{"formula": "WPt2Al4", "sg": "C2/m", "xc": "PBEsol", "average volume per atom [Å³ per atom]": 15.5}
{"formula": "ordered Hf0.5Ti1.5NiSi2", "sg": "Amm2", "xc": "PBEsol", "average volume per atom [Å³ per atom]": 14.0}
{"formula": "ordered PbSn2S2Te0.5Se0.5", "sg": "Cm", "xc": "PBEsol", "average volume per atom [Å³ per atom]": 27.4}
{"formula": "Sn3CuNi3", "sg": "Cm", "xc": "MACE-MPA-0 (machine-learned potential)", "average volume per atom [Å³ per atom]": 16.8}